Calculated properties

crystal  theory  minimum adatom–Co distance in the ground-state adsorption geometry [Å]  vertical adatom height in the most favourable adsorption site, referenced to the clean surface's outermost atom [Å]  net atomic charge from Bader analysis at the most stable site [e]  magnitude of the adatom's Hirshfeld magnetic moment (spin only) at the lowest-energy site [μ_B]  hcp-site energy referenced to the fcc site [eV]
a single Au adatom on Co(0001) under 3% of biaxial tension  RPBE  2.60  2.12  -0.36  0.11  -0.037